Calculated properties

* Sc2CSe (space group P3m1), (11-20) surface, 7.6 Å film: DFT (PBE) mean distance to the nearest neighbour 2.196 Å, distance between the film's outermost nuclei 6.840 Å, shortest distance between two atoms 1.974 Å
* CoSi₂, (111) slab, about 12 Å thick, with V for the outermost Si: DFT (PBEsol) mean distance to the nearest neighbour 2.294 Å, height between the outermost atoms 10.72 Å, distance from a replaced site to the nearest atom of the rest of the film 2.301 Å
* full-Heusler TiCo₂Sn, (110) face, 6.4 Å film: DFT (PBEsol) mean distance to the nearest neighbour 2.485 Å, distance between the film's outermost nuclei 4.699 Å, shortest distance between two atoms 2.411 Å
* trigonal ZrS₂ (space group P-3m1, no. 164), two-dimensional crystal, 1 layer: PBE+D3(BJ) mean distance to the nearest neighbour 2.562 Å, height between the outermost atoms 2.920 Å, lattice constant a 3.647 Å
* monoclinic Ni₂GeSi (space group P2₁/m, no. 11), (010) face, 6.8 Å film: DFT (PBE) mean distance to the nearest neighbour 2.283 Å, distance between the film's outermost nuclei 5.261 Å, shortest distance between two atoms 2.249 Å
* Ca2Zn2S3Se (space group P3m1), (11-20) surface, 8.3 Å film: DFT (PBE) mean distance to the nearest neighbour 2.460 Å, distance between the film's outermost nuclei 6.855 Å, shortest distance between two atoms 2.271 Å
* Zr2CoP (space group P21/m), (010) surface, 5.5 Å film: DFT (PBE) mean distance to the nearest neighbour 2.430 Å, distance between the film's outermost nuclei 3.728 Å, shortest distance between two atoms 2.238 Å
* tetragonal SrAgSF (space group P4/nmm, no. 129), (100) face, 8.1 Å film: DFT (r2SCAN) mean distance to the nearest neighbour 2.464 Å, distance between the film's outermost nuclei 6.272 Å, shortest distance between two atoms 2.354 Å
* rhombohedral In₂Ga₂AlAs₅ (space group R3m, no. 160), (11-20) face, 4.1 Å film: DFT (PBEsol) mean distance to the nearest neighbour 2.443 Å, distance between the film's outermost nuclei 2.824 Å, shortest distance between two atoms 2.396 Å
* Re2C (space group P63/mmc), (10-10) surface, 5.0 Å film: DFT (PBE) mean distance to the nearest neighbour 2.051 Å, distance between the film's outermost nuclei 4.152 Å, shortest distance between two atoms 2.049 Å
* hexagonal SnGe (space group P6₃/mmc, no. 194), (10-10) face, 17.8 Å film: DFT (PBE) mean distance to the nearest neighbour 2.878 Å, distance between the film's outermost nuclei 16.06 Å, shortest distance between two atoms 2.839 Å
* orthorhombic Nb₂CTe (space group Imm2, no. 44), (100) face, 6.4 Å film: DFT (PBE) mean distance to the nearest neighbour 2.176 Å, distance between the film's outermost nuclei 4.932 Å, shortest distance between two atoms 1.560 Å